Calculated properties

Within r2SCAN meta-GGA, tetragonal MgVCo₄Ga₂ in No. 123 is found to have a net magnetization of 0.2 Bohr magnetons per atom.
Within r2SCAN meta-GGA, tetragonal GdNiPb₂ in No. 129 (on the lattice of GdNiSb2) is found to have a net magnetization of 1.8 Bohr magnetons per atom.
Within HSE06 hybrid DFT, bixbyite Ni₂O₃ is found to have a net magnetization of 0.4 Bohr magnetons per atom.
tetragonal MoCrPt₆ in No. 123 (+3% biaxial strain in the (100) plane, other dimensions held) was studied in BEEF-vdW, where its net magnetization equals 0.5 Bohr magnetons per atom.
U2NiZnSn2 in P-6m2 (+2% biaxial strain in the (0001) plane) was studied in r2SCAN meta-GGA, where its net magnetization equals 1.1 Bohr magnetons per atom.
Within r2SCAN meta-GGA, Y2Mn3FeSi4 in P-4m2 is found to have a net magnetization of 0.8 Bohr magnetons per atom.
Within OFR2, tetragonal Nb₂Co₄AlGa in No. 123 (P4/mmm order with 100% unlike pairs) is found to have a net magnetization of 0.5 Bohr magnetons per atom.
Within DFT-LDA, orthorhombic Hf₄Fe₃Rh in No. 47 is found to have a net magnetization of 0.1 Bohr magnetons per atom.